Calculated properties

r2SCAN+rVV10 on rescaled PBEsol geometries run on titanium(11-27) slab (P63/mmc, hexagonal), unreconstructed, vicinal to (0001) (remark: not checked against measurements) finished: work function φ = 3.6 eV [experiment: Ti (hcp, P63/mmc): work function 4.33 eV]
r2SCAN run on Cu (Fm-3m), cleavage through a sheet of In on Cu sites in the (111) plane, 18.09 In per nm² or 1 per primitive cell of the plane, neutral cell, cut between atomic planes 2.06 Å apart, with In on the relaxed surface after cleaving finished: work function φ (of the face with In) = 3.1 eV
r2SCAN run on scandium mononitride(211) slab (Fm-3m, cubic), 15.6 Å slab, relaxed in the 1×1 cell, cut between atomic planes 0.92 Å apart, with Sc and N outermost on both sides (remark: may depend on the slab's thickness) finished: work function φ = 2.1 eV
r2SCAN run on metallic rhodium (Fm-3m, cubic), cleavage fracture on a (111) plane decorated with Co_Rh substitutional defects, 4.0 Co per nm² or 1 per 4 primitive cells of the plane, neutral cell, cut between atomic planes 2.19 Å apart, with Co on the relaxed surface after cleaving (remark: r2SCAN probably overstates the clean faces' magnetism) finished: work function φ (of the face with Co) = 5.0 eV